formula & symmetry & system & method & remark & result \\
\hline
cubic Sc2O3 & Ia-3 & interstitial Mg & HSE06 & further charges may be stable & zero-phonon line (ZPL) for hole capture at q = +1 4.82 eV; reorganization energy for hole capture by the q = +1 defect 1.03 eV; mean phonon energy ħω for hole capture at q = +1 63 meV; S (Huang–Rhys, lower bound) for h⁺ capture at q = +1 16.3; classical nonradiative hole-trapping barrier (defect charge +1 before capture) 3.49 eV; photoluminescence peak energy for radiative recombination of a valence-band hole with the defect in charge state +1 3.79 eV \\
NZP-type RbZr$_2$P$_3$O$_{12}$ & - & V$_{\mathrm{Zr}}$ & HSE06 & - & trap level E$_t$ − E$_v$ (-2/0) 2.20 eV; trap depth E$_c$ − E$_t$ (-2/0) 4.12 eV; trap level E$_t$ − E$_v$ (-3/-2) 2.76 eV; trap depth E$_c$ − E$_t$ (-3/-2) 3.57 eV; trap level E$_t$ − E$_v$ (-4/-3) 2.80 eV; trap depth E$_c$ − E$_t$ (-4/-3) 3.53 eV \\
intermetallic Y$_{10}$NiAl$_3$ (0001) & P6$_3$/mmc & Y termination above 3 Y & r2SCAN & - & workfunction 2.96 eV \\
Zn$_5$Se$_4$S & R3m & vanadium incorporated on the Zn sublattice, crystallographic site 3a located at 0, 0, 0.2 & r2SCAN with HSE06 band edges & - & spectral width of the emission at room temperature (h⁺ capture, initial q = 0) 0.36 eV \\